Calculated properties

[the study of adsorption in HSE06 (starting from r2SCAN's structures)] (010) CuBeGaSe3 surface [No. 8] (remark: at this coverage): HSE06 adsorption energy of H = 0.86 eV
[r2SCAN+rVV10] ilmenite sodium bismuthate: elongation ratio of the Wulff shape = 1, ECS flatness = 2.17, area fraction of the dominant facet family in the Wulff shape = 32 %, mean surface energy of the equilibrium morphology = 0.75 J/m², formation energy at a particle size of 5 nm = -1.232 eV atom⁻¹, equilibrium crystal shape (ECS) sphericity Ψ = 0.86
[r²SCAN] La2Sn3 [No. 2]: atomic volume = 30 Å^3/atom
[r2SCANh] PbZn11Mo12O48 [No. 5]: calculated E_g (with SOC) = 2.30 eV, mass density = 5.89 g/cm³, formation energy ΔE_cp relative to the most competing phases = 26 meV atom⁻¹
[r²SCAN] ScIr2O6 [No. 11]: atomic volume = 11 Å^3/atom
[r²SCAN] double perovskite Ba2YSbO6: calculated band gap = 4.8 eV
[DD-r2SCANH with spin-orbit coupling] Ag2CdZn3Ga2S8 [No. 1]: calculated band gap = 3.1 eV
[HSE06] Nb3TeBr3Cl4 [No. 156]: calculated min. direct gap = 1.59 eV
[the study of adsorption in HSE06+D4 (starting from r2SCAN's structures)] (110) Sr4CaO5 surface [No. 87]: E_ads(F) from HSE06+D4 = 0.004 eV
[r²SCAN] InMo3Se3 [P63/m], (12-30) surface (remark: perhaps lowered by a distortion): surface energy γ = 0.1 J/m²
[r2SCAN+rVV10] K5CuAs2 [P63/mmc]: heat of formation = -0.5 eV atom⁻¹
[r²SCAN] Pt5Ge [No. 12], interstitial boron atom: binding energy of a single interstitial B atom = 0.31 eV, volume occupied by a single inserted B atom = 9.8 Å³, M_tot(host cell + one B atom) − M_tot(host cell) = 0.00 μB
[the study of doping limits (r2SCAN+rVV10, against HSE06's band edges)] CuGaSnS4 [No. 91]: p-type doping limit relative to the valence band maximum = 0.86 eV, n-type Fermi-level pinning position below the conduction band edge = 0.02 eV
[r²SCAN] Cu6Zn3As4S12 [P1]: atomic volume = 19 Å^3/atom
[r²SCAN] YMg3Ru [Pnma]: mass density = 3.96 g/cm³, formation energy ΔE_cp relative to the most competing phases = 46 meV atom⁻¹, cohesive energy E_c = 3.24 eV atom⁻¹, DOS at E_F = 0.58 per eV per atom
[HSE06] BaYCuS3 [No. 63]: calculated band gap = 2.1 eV